Ga2AlP3 (P3m1) | GW (G₀W₀@PBE) | theoretical smallest direct gap 2.775 eV
Bi2O2Te (R3m) | LDA (VWN) | theoretical smallest direct gap 0.379 eV